Calculated properties

ordered Ga0.5Al0.5BN2 (space group Pm) by r²SCAN → hole mass (harmonic mean over directions) 0.793 m_e
orthorhombic SiSe2, biaxially strained by +1% in the (100) plane by LDA → hole mass (harmonic mean over directions) 1.111 m_e, energy relative to the unstrained cell 1.046 meV/atom, mean in-plane stress, positive in tension 0.629 GPa
Cd2BaP2 (space group P-3m1), biaxially strained by -0.8% in the (0001) plane by LDA → hole mass (harmonic mean over directions) 0.160 m_e, energy relative to the unstrained cell 1.417 meV/atom, mean in-plane stress, positive in tension -1.115 GPa
Ba3Ti2SnO9 (space group Cmmm) by PBE (remark: doubtful) → hole mass (harmonic mean over directions) 1.240 m_e